Computed values

compound; symmetry; theory; result
ZnC4H2O4; No. 15; GGA-PBEsol; "lattice parameter along the a axis 7.198 Å; b 6.558 Å; unit-cell parameter c 13.35 Å; β (conventional cell) 96.59 degrees"
InAl3PAs3; Pmm2; HSE06; "lattice parameter along the a axis 4.052 Å; b 4.052 Å; unit-cell parameter c 11.47 Å"